First-principles data

double perovskite Cs2NaInF6(111), terminated by a half-occupied layer of Na over CsF3
functional: r²SCAN
γ_surf: 0.41 J m⁻²

BaMg2(BO3)2 [P-1], (010) surface, ending in O over O and MgB
functional: r²SCAN
γ_surf: 0.60 J m⁻²

orthorhombic Mg3MoN3(001) [#63], terminated by Mg3MoN3 over Mg3MoN3
functional: r²SCAN
γ_surf: 1.02 J m⁻²

TeSeO4 [Cc], (010) surface, ending in O over TeO2
functional: r²SCAN
γ_surf: 0.42 J m⁻²

Bi2SeS2 [Immm], (011) surface, ending in S over Bi
functional: r²SCAN+rVV10
γ_surf: 0.29 J m⁻²

tetragonal Ba4HfAs4(110) [#137], terminated by 2 Ba over 2 As
functional: r²SCAN+rVV10
γ_surf: 0.45 J m⁻²

monoclinic Ba2TiSe4(001) [#11], terminated by Ba over Se
functional: r²SCAN+rVV10
γ_surf: 0.50 J m⁻²

EuZnSi [P63/mmc], (10-10) surface, ending in half a plane of Eu over ZnSi
functional: r²SCAN
γ_surf: 1.35 J m⁻²

monoclinic AgFe(SO4)2(101) [#12], terminated by O over O and 2 O
functional: r²SCAN+U
γ_surf: 0.39 J m⁻²

triclinic ordered Hf0.875Ti0.125O2(111) [#2], terminated by 4 O over 4 O and 4 O
functional: r²SCAN
γ_surf: 1.19 J m⁻²

orthorhombic DyAsTe(102) [#62], terminated by As over Te
functional: r²SCAN
γ_surf: 0.86 J m⁻²

Ca4In2N [I41/amd], (101) surface, ending in Ca over CaN, Ca and In
functional: r²SCAN
γ_surf: 0.80 J m⁻²